Computed values

Compound, System, Functional, Remark, "pre-modification mean ICOHP of the W-W back bonds that survive, at surface W that becomes bonded to 1 added F [eV]", Post-modification mean ICOHP of surviving W-W back bonds at surface W bonded to 1 added F [eV]
initially clean W(110) after adsorption of 10.6 F atoms per nm², 0.85 nm² cell, r²SCAN+rVV10, from a provisional projection, -2.60, -2.58